| Compound | Space group | Case | Theory | Remark | E_form [eV] |
|---|---|---|---|---|---|
| SnSi6C | P3m1 | neutral C-on-Si antisite (site 2 of 6), 32-atom simulation cell, with respect to the elemental phases | HSE06 hybrid DFT | doubtful: it includes the strain energy of another functional's geometry | 1.58 |
| Au8AgIn2 | Immm | neutral Ag interstitial, 33-atom cell, from the pure elements | PET-MAD-S 1.6 (machine-learned potential) | - | 0.23 |
| W2S3Se | Imm2 | neutral Se vacancy, 24-atom cell, from the pure elements | rev-vdW-DF2 | doubtful: it includes the strain energy of another functional's geometry | 2.82 |
| ordered GaAs0.8Sb0.2 | I-4 | neutral interstitial Sb, 40-atom simulation cell, with respect to the elemental phases | GGA-PBEsol | - | 3.62 |
| Y2RhGa6 | P-3 | neutral Rh-on-Y antisite, 27-atom cell, from the pure elements | optB88-vdW | doubtful: it includes the strain energy of another functional's geometry | 1.76 |
| ZnCr2Te4 | Fd-3m | neutral interstitial Zn, 28-atom simulation cell, with respect to the elemental phases | optB88-vdW | doubtful: it includes the strain energy of another functional's geometry | 1.52 |
| SrCa2ZnN | P4/mmm | neutral Zn vacancy, 30-atom cell, from the pure elements | MACE-MPA-0 (machine-learned potential) | - | 0.62 |
| NaRhSe2 | R-3m | neutral Rh-on-Se antisite, 28-atom simulation cell, with respect to the elemental phases | GGA-PBEsol | - | 3.31 |
| Fe3CoPd2Ni6 | Pm | neutral Co-on-Pd antisite (next to 4 Fe, 6 Ni and 2 Pd), 24-atom simulation cell, with respect to the elemental phases | MACE-MPA-0 (machine-learned potential) | - | 0.10 |
| Heusler HfNi2Al | Fm-3m | neutral Al-site vacancy, 32-atom simulation cell, with respect to the elemental phases | PET-OMat-S (machine-learned potential) | - | 3.14 |
| AgCu2Al4 | R-3m | neutral Cu vacancy, 28-atom cell, from the pure elements | r2SCAN meta-GGA | - | 0.87 |
| KLaSiSe4 | P21 | neutral K-site vacancy, 28-atom simulation cell, with respect to the elemental phases | HSE06 hybrid DFT | doubtful: it includes the strain energy of another functional's geometry | 4.03 |
| AuAgIn | P3m1 | neutral Au vacancy (site 2 of 4), 48-atom cell, from the pure elements | r2SCAN+SOC | doubtful: it includes the strain energy of another functional's geometry | 0.45 |
| Cd7HgS7Se | R3m | neutral Cu interstitial, 48-atom cell, from the pure elements | r2SCAN+SOC | doubtful: it includes the strain energy of another functional's geometry | 1.62 |
| Pt3Ag2 | R-3m | neutral Pt-site vacancy (next to 6 Ag and 6 Pt), Pt-rich case, periodic cell with 35 atoms | BEEF-vdW | doubtful: it includes the strain energy of another functional's geometry | 1.25 |
| Ca3YAl8 | P3m1 | neutral Ca vacancy (next to 12 Al, 3 Ca and 1 Y), 36-atom cell, from the pure elements | HSE06 hybrid DFT | doubtful: it includes the strain energy of another functional's geometry | 1.82 |
| Y2ScGaN4 | C2/m | neutral interstitial Y, 32-atom simulation cell, with respect to the elemental phases | HSE06 hybrid DFT | doubtful: it includes the strain energy of another functional's geometry | 4.01 |
| CuAl2Se4 | P-42m | neutral Al-site vacancy, 28-atom simulation cell, with respect to the elemental phases | r2SCAN+SOC | doubtful: it includes the strain energy of another functional's geometry | 3.77 |
| PdPtSb2 | P-3m1 | neutral interstitial H atom, 36-atom simulation cell, with respect to the elemental phases | PET-OMAD-S (machine-learned potential) | - | 0.85 |
| CaCu2Zn2 | I4/mmm | neutral Zn-site vacancy (5-fold site), 30-atom simulation cell, with respect to the elemental phases | r2SCAN meta-GGA | - | 0.84 |
| Sn5Si2Ge7 | R3m | neutral interstitial H atom, 42-atom simulation cell, with respect to the elemental phases | GGA-PBEsol | - | 1.00 |
| IrCu2Al4 | Cmmm | neutral Cu-on-Al antisite (12-fold site), 28-atom simulation cell, with respect to the elemental phases | PET-OMat-S (machine-learned potential) | - | 0.78 |
| Y2Rh3PdIn2 | P3m1 | neutral Y-on-In antisite (next to 6 Rh), 32-atom simulation cell, with respect to the elemental phases | optB86b-vdW | doubtful: it includes the strain energy of another functional's geometry | -0.52 |
| WCo4NiSi9 | R3m | neutral Si-site vacancy (site 2 of 9), 45-atom simulation cell, with respect to the elemental phases | HSE06 hybrid DFT | doubtful: it includes the strain energy of another functional's geometry | 2.66 |
| AuBiO2 | C2/m | neutral Bi-site vacancy, 32-atom simulation cell, with respect to the elemental phases | GGA-PBEsol | - | 3.89 |
| inverse spinel NiFe2O4 | Imma | neutral O-site vacancy (next to 2 Fe and 2 Ni), 28-atom simulation cell, with respect to the elemental phases | HSE06 hybrid DFT | doubtful: it includes the strain energy of another functional's geometry | 3.47 |
| ordered In0.875Al0.125 | Fm-3m | neutral Al-site vacancy, Al-rich case, periodic cell with 32 atoms | GGA-PBEsol | doubtful | -0.29 |
| Rh5GaS8 | I-4m2 | neutral Rh-site vacancy (4-fold site), 28-atom simulation cell, with respect to the elemental phases | GGA-PBEsol | - | 0.37 |
| Sc2Co6B | Fm-3m | neutral Co-on-B antisite, 36-atom simulation cell, with respect to the elemental phases | r2SCAN meta-GGA | doubtful: the cells may be in different spin or electronic states, so their differences needn't come from the stated change | -0.21 |
| Zn3Ga2Si3N8 | Cmm2 | neutral Zn-on-Ga antisite (next to 2 N), 32-atom simulation cell, with respect to the elemental phases | r2SCAN+D4 | doubtful | 1.34 |
| TiSn2PtSe8 | P2/m | neutral Se-site vacancy (next to 2 Sn and 1 Ti), 24-atom simulation cell, with respect to the elemental phases | HSE06 hybrid DFT | doubtful: it includes the strain energy of another functional's geometry | 1.04 |
| MgSnC2O6 | R-3 | neutral C-site vacancy, 40-atom simulation cell, with respect to the elemental phases | r2SCAN meta-GGA | - | 4.76 |